Computed values

LDA against the same structure relaxed again gives NiAs-type MgTe (space group P6_3/mmc, No. 194) (compare: structure) a relative energy ΔE_LDA with respect to the trial's reported lower-energy structure of -17 meV atom⁻¹.